## wurtzite AlN (space group P63mc), Ge on N's site, charge 0, spin 1/2, about C1 symmetry, nucleus: Al with 3 N at 1.88 to 1.89 Å and 1 Ge at 2.26 Å, 2.26 Å from the atom with the most spin
HSE results
²⁷Al nuclear quadrupole coupling constant (NQCC): 3.30 MHz
EFG asymmetry (Vxx − Vyy)/Vzz: 0.45
spin-up minus spin-down electron count in the atom's Voronoi cell: 0.005 electrons
site-projected net spin of s character (PAW sphere): -0.002 electrons
integrated p spin density inside the atomic PAW sphere: -0.002 electrons
integrated d spin density inside the atomic PAW sphere: 0.002 electrons

## alpha-Al2O3 (space group R-3c), interstitial H next to interstitial H, charge -1, spin 1/2, about C1 symmetry, nucleus: Al with 6 O at 1.87 to 2.00 Å and 1 H at 1.91 Å, 1.91 Å from the atom with the most spin
HSE results
remark: this charge is never the stable one
²⁷Al nuclear quadrupole coupling constant (NQCC): -2.43 MHz
EFG asymmetry (Vxx − Vyy)/Vzz: 0.71
spin-up minus spin-down electron count in the atom's Voronoi cell: 0.004 electrons
site-projected net spin of s character (PAW sphere): -0.003 electrons
integrated d spin density inside the atomic PAW sphere: 0.006 electrons